Calculated properties

crystal; system; functional; remark; solute segregation energy, referenced to a substitutional site in bulk Cu (negative values favour segregation) [eV]
Cr solute at the Σ3 (112)[11̄0] STGB in fcc Cu; substituted for Cu where the boundary is most open, one solute atom per 0.63 nm² of grain boundary; DFT-r2SCAN; this method missed its lab check; -0.17